* amorphous MgSiO3, one Ne atom, at one cell's lowest site, centred 2.62 Å from the nearest atom of the undisturbed glass, closest contact Ne to O 2.71 Å: r2SCAN+rVV10 (remark: not checked against measurements; a learned potential made the glass) solution energy (from the free gas, negative if bound) -0.05 eV, zero-point correction to the solution energy 0.03 eV
* Ni$_2$Al$_3$ (#164), Bi dopant on an Al site, lowest-energy inequivalent site, rich limits bounded by the elemental phases or spontaneous vacancy formation, competing compounds not considered: RPBE on r2SCAN geometries (remark: not checked against measurements) solution energy (Ni-rich, Bi from bulk Bi) 0.96 eV, solution energy (Al-rich, Bi from bulk Bi) 1.96 eV
* a-GeS₂, one NH3 molecule, lowest-energy interstitial site of one cell, centre 2.14 Å from the nearest pristine host atom, shortest contact with the host N···Ge 1.99 Å: r2SCAN+rVV10 (remark: not checked against measurements; a learned potential made the glass; bonds of the glass change) solution energy (from the free gas, negative if bound) -0.95 eV, zero-point correction to the solution energy 0.13 eV
* NbN (P-6m2), In on Nb's site: PBEsol on r2SCAN geometries (remark: not checked against measurements) solution energy (against bulk In and bulk Nb) 5.07 eV
* ruthenium monosilicide (RuSi) (Pm3̄m), vanadium replacing Si: PBEsol on r2SCAN geometries (remark: not checked against measurements; the lone guest isn't fully relaxed; a moment differs between the k-meshes) solution energy (against bulk V and bulk Si) 0.79 eV
* organosilicate glass (SiCOH) with one methyl group to each Si (modelled as Si22C22O33H66), one Cl2 molecule, at one cell's lowest site, centred 2.24 Å from the nearest atom of the undisturbed glass, closest contact Cl to O 2.68 Å: PBE0-D3(BJ) on r2SCAN+rVV10 geometries (remark: not checked against measurements; the glass is a bond-switching model; for the intact gas, which may also react with the glass) solution energy (from the free gas, negative if bound) -0.28 eV
* ScAl (Pm3̄m), Zr_Al center, rich limits from the elemental reference phases or the onset of spontaneous vacancy formation, neglecting secondary compound phases: RPBE on r2SCAN geometries (remark: not checked against measurements) solution energy (Sc-rich, Zr from bulk Zr) -0.31 eV, solution energy (Al-rich, Zr from bulk Zr) 0.55 eV
* niobium trialuminide (NbAl₃) (I4/mmm), N at a vacancy trap on the Al sublattice, lowest in energy of the symmetry-distinct Al sites, N coordination: 3 Al + 2 Nb, incl. vacancy formation, reference states: gaseous N₂ for N, pure element for the removed Al: r2SCAN+rVV10 on rescaled r2SCAN geometries (remark: not checked against measurements) solution energy (without zero-point energy) 1.72 eV, solution energy (with zero-point energy from r2SCAN) 1.74 eV
* single interstitial Ag atom in a-Ta₂O₅, total charge +2, EF halfway between the band edges, sample mean over cells with the metal at each cell's lowest-energy site: r2SCAN+rVV10 on r2SCAN geometries (remark: not checked against measurements; a learned potential made the glass) solution energy (against bulk Ag) 1.36 eV, solution energy (against a free Ag atom) -1.81 eV
* OsAl (Pm-3m), Pt on Al's site, rich limits set by the pure elements or spontaneous vacancies, ignoring other compounds: RPBE on r2SCAN geometries (remark: not checked against measurements) solution energy (Os-rich, Pt from bulk Pt) 0.94 eV, solution energy (Al-rich, Pt from bulk Pt) 1.66 eV
* hafnium diboride (HfB₂) (P6/mmm), Al_B center, rich limits from the elemental reference phases or the onset of spontaneous vacancy formation, neglecting secondary compound phases: r2SCAN meta-GGA (remark: not checked against measurements; may not be converged with the cell's size) solution energy (Hf-rich, Al from bulk Al) 2.27 eV, solution energy (B-rich, Al from bulk Al) 3.88 eV
* zirconium nitride (ZrN) (Fm3̄m), Pd_N center, rich limits from the elemental reference phases or the onset of spontaneous vacancy formation, neglecting secondary compound phases: RPBE on r2SCAN geometries (remark: not checked against measurements) solution energy (Zr-rich, Pd from bulk Pd) 2.63 eV, solution energy (N-rich, Pd from bulk Pd) 4.60 eV